crystal  theory  spacing [Å]
Co(0001) on top of tetragonal zirconia-type ZrO2(101)  r2SCAN+rVV10  1.75
Ru(0001) on top of LaOBr(001)  r2SCAN+rVV10  2.61
Ag(001) on NaF(110) (rock salt structure)  r2SCAN+rVV10  2.59
Rh(111) on top of Hf-terminated SrHfO3(101)  r2SCAN+rVV10  2.15
Ir(111) on top of WO3(001)  r2SCAN+rVV10  2.00
Pd(001) on Ga2O3(010) (β-gallia structure)  r2SCAN+rVV10  1.77
Rh(111) on top of zinc blende-type BN(110)  r2SCAN+rVV10  1.98
Mo(110) on top of ThO2(110)  r2SCAN+rVV10  2.21
CuPd(110) on top of TeO2(101)  r2SCAN+rVV10  1.83
Cu3Au(111) on top of BaF2(110)  r2SCAN+rVV10  2.61
Ta(110) on top of SrO(001)  r2SCAN+rVV10  2.40
Mo(110) on top of LaOBr(001)  r2SCAN+rVV10  2.41